## a-In–Ga–Zn–O with cation ratio In:Ga:Zn = 1:1:2, In atom (with a share of the trapped electrons; neighbours O at 2.15, 2.24, 2.32 and 2.33 Å; nearest metal Zn at 2.67 Å; 1.89 Å from the defect) at an O vacancy with one H 3.7 Å away (charge -1; as H on metal; the missing O was bonded to 2 Ga and 1 Zn; the metals nearest to the vacant site are Zn at 1.4 Å, In at 1.9 Å, Zn at 2.3 Å, Ga at 3.0 Å and Zn at 3.3 Å)
LAK ΔSCF on r²SCAN geometries results
remark: not checked against measurements; a learned potential made the glass; metals trap two of the electrons, and in HSE06 such forms are almost never as stable as charge +1; without the cell's charged background, about 0.2 eV higher per unit of positive charge
indium 3d core-level binding energy minus its mean value in the film without defects: -0.39 eV

## indium gallium zinc oxide [#10], Al_Zn–V_Ga complex, no cation disorder, net spin moment per supercell 1 μB in charge state -1 and 0 μB in charge state -2
HISS results
remark: one charge is never the lowest (negative U); the same atoms are lower as another defect; this method missed its lab check
double acceptor level (-/2-) above Ev: 1.99 eV
double acceptor level (-/2-) below Ec: 2.05 eV

## an In dangling bond (backed by two P and one O) near the interface of Al2O3 on In-terminated InP(001), 0.4 Å into the InP from interface 2, the lower cation-terminated (001) face of InP against Al2O3, total charge +1, reaction: In-H + H on an anion → bare In + H2
HSE06 results
remark: one path at one site in one model; not checked against measurements
initial-state energy relative to an isolated neutral dangling bond, gas-phase H₂ and a hole at the valence-band maximum of InP: -1.94 eV
transition state energy (ETS) with respect to the isolated neutral DB, gaseous H₂ and a hole at the InP valence band edge: -1.18 eV

## α-cristobalite SiO2(101) with 4.9 single silanols per nm², etch step (*O)SiF2(CH3) + HF(g) + H2O(g) → *OH + H2O(g) + SiF3(CH3)(g) (HF breaking the last Si-O back bond, with H2O as the proton's relay), 1.63 nm² cell
r²SCAN+rVV10 results
bond length d_O–H in the product for the bond formed in the reaction: 0.96 Å

## Ga-Zn-O in the amorphous phase (Ga:Zn at. ratio 2:1), O atom (neighbours Ga at 1.82 Å (which has 4 O), Ga at 1.88 Å (5 O), Zn at 1.97 Å (5 O); 2.64 Å from the defect) at an O vacancy holding one H (charge -1; as H on metal; the missing O was bonded to 2 Ga and 1 Zn; nearest metals Ga at 1.7 Å, Zn at 2.0 Å, Ga at 2.5 Å, Zn at 3.0 Å and Ga at 3.1 Å)
LAK ΔSCF on r²SCAN geometries results
remark: not checked against measurements; a learned potential made the glass; metals trap two of the electrons; without the cell's charged background, about 0.2 eV higher per unit of positive charge
oxygen 1s core-level binding energy minus its mean value in the film without defects: -0.52 eV

## bare Al(111) surface, W atom (in Cl3W; bonded to 3 Cl, and to 6 Al of the surface) of the adsorbed product of the step WCl4* → WCl3* + Cl* (earlier: WCl5 dissociates at its bond to Cl), at a coverage of 0.91/nm²
RPBE ΔSCF on r²SCAN+rVV10 geometries results
remark: its lab check passed, but had no case like this; its calibration, in a metal, may not carry over; the product may have lower forms; less sure for a transition metal in a compound
W 4f7/2 core-level binding energy relative to EF (calibrated against one experimental peak): 30.79 eV

## monoclinic zirconium(IV) oxide, F_O–Nb_Zr complex, charge +1, spin 1/2, on the O site with 3 Zr at a mean 2.09 Å, about C1 symmetry, nucleus: Zr with 7 O at 2.05 to 2.29 Å, 3.37 Å from the atom with the most spin
r²SCAN on HSE06 geometries results
remark: not checked against measurements
⁹¹Zr nuclear quadrupole coupling constant (NQCC): -25.3 MHz

## rutile (titanium(IV) oxide), Sc_Ti center, charge -1, atom: O with 2 Ti at 1.90 to 1.91 Å and 1 Sc at 2.07 Å, 2.1 Å from the defect
r2SCAN results
ground-state Bader charge of O: -1.19 e
change in O Bader charge relative to the perfect crystal: -0.02 e

## gas-phase reaction WO₂ClI + HI → WO₂I₂ + HCl
transition-state theory with Eckart tunneling on r²SCAN-D4//ωB97X-D3(BJ) results
remark: the same calculation in ωB97M-V missed its lab check on rates
log10 rate constant (cm3 molecule-1 s-1, 100 °C, high-P limit): -21.1
log10 rate constant (cm3 molecule-1 s-1, 200 °C, high-P limit): -19.6
log10 rate constant (cm3 molecule-1 s-1, 300 °C, high-P limit): -18.5
log10 rate constant (cm3 molecule-1 s-1, 400 °C, high-P limit): -17.8

## reaction AlH(CH3)2* → Al(CH3)2* + H* on Al-terminated θ-CuAl2(001) precovered with 2.2 dmap per nm², 1.83 nm² cell, dmap: 1-dimethylamino-2-propoxide
rev-vdW-DF2 results
remark: this method missed its lab check on clean surfaces' barriers; the layer rearranges into a higher form than its reference, and a lower one may exist; the surface itself rearranges
activation energy from the adsorbed reactant: 0.53 eV

## a-In–Ga–Zn–O with cation ratio In:Ga:Zn = 4:1:1, O atom (bonded to 4 In; 3.93 Å from the defect) at an O vacancy holding two H (charge 0; as two H on metals; the missing O was bonded to 4 In; nearest metals In at 2.1 Å, In at 2.2 Å, In at 2.3 Å, In at 2.4 Å and Ga at 3.2 Å)
r2SCAN results
remark: such values missed their lab check; a learned potential made the glass; the sign means little, as η is near 1
¹⁷O C_Q: -1.95 MHz
quadrupolar asymmetry parameter ηQ: 0.92

## aqueous speciation reaction [As(H₂PO₄)(OH)₂] + H₃PO₄ = [As(H₂PO₄)₂(OH)] + H₂O, ligand, in any protonation state: phosphate
r²SCAN-D4/SMD//B3LYP-D4 with 12 explicit outer waters results
remark: not checked against measurements, and ωB97M-V/SMD's mean absolute error on binding constants is 2.5 log units
log10 equilibrium constant (25 °C): -2.3

## α-quartz germanium(IV) oxide [#152], F_O–Y_Ge complex, charge +1, spin 1/2, about C1 symmetry, nucleus: F with 1 Ge at 1.82 Å and 1 Y at 2.19 Å, part of the defect, 2.94 Å from the atom with the most spin
r²SCAN on HSE06 geometries results
remark: in a test radical the isotropic part was over 25% off the all-electron value
¹⁹F isotropic hyperfine interaction A_iso: -5.93 MHz
axial component b of the fluorine-19 hyperfine interaction (A∥ = a_iso + 2b): 1.93 MHz

## hydroxylated m-HfO₂(1̄11) slab carrying 2.3 terminal OH and 2.3 bridging OH groups per square nanometre, reaction O-H* + ZrBr4 → O-ZrBr3* + HBr (first ligand exchange), slab area 1.31 nm² per cell
rev-vdW-DF2//r²SCAN+rVV10 results
remark: r2SCAN+rVV10 missed its lab check on barriers; a barrierless path may exist; a higher saddle may lie on the way; a lower path may exist; other bonds change too
E(TS) − E(adsorbed reactants): 1.24 eV
ΔETS (vs. separated reactants): -1.34 eV
transition-state energy relative to the adsorbed products: 0.28 eV

## Ir_Mo in MoSi₂(101̄1) (hexagonal, Si termination, site depth 4.6 Å)
RPBE on rescaled rev-vdW-DF2 geometries results
remark: the same calculation in rev-vdW-DF2 missed its lab check on pure metals
Ir-for-Mo substitution energy vs. solid iridium and molybdenum: 0.58 eV

## vacant O site in amorphous In–Mg oxide (In:Mg = 5:1), site-averaged, EF at the CBM, relative to ½O₂
HSE06 (relaxed in HSE06) results
remark: a learned potential made the glass; not checked against measurements; some of its traps are shallow in r2SCAN, and may ionise in a larger cell
charged-state formation energy (q = 0): 3.28 eV